vdW-DF2 gives Nb4AlB (101) in P4/mcc, no. 124 (5.8 Å thick film) (remark: doubtful: it includes the strain energy of another functional's geometry) a surface energy of 2.14 J/m2.